Q: What does RPBE on rescaled r2SCAN geometries give for a freestanding (100) thin film (t = 1.86 nm) of nickel monoaluminide (NiAl) (Pm-3m, cubic) (13 atomic layers, both faces Al-terminated, 300 K, current along [010]) (remark: not checked against measurements)?
A: The G_ball/W is 24.1 G₀/nm, the area-normalized ballistic conductance is 0.984 ×10¹⁵ S/m², the ballistic conductance per unit area relative to bulk is 1.02 and the conductivity relative to bulk at the same constant relaxation time is 0.964.